Calculated properties

According to r²SCAN+D3(BJ)-ATM, the (010) surface of orthorhombic RbAgH2Br4 (I222) (8.1 Å thick film) has an ionization energy of 6.04 eV. At the r2SCAN level, sulfur replacing selenium (3-fold site) in a sheet of hafnium selenide HfSe3 (1 of 48 replaced) shows a substitution energy of -0.24 eV.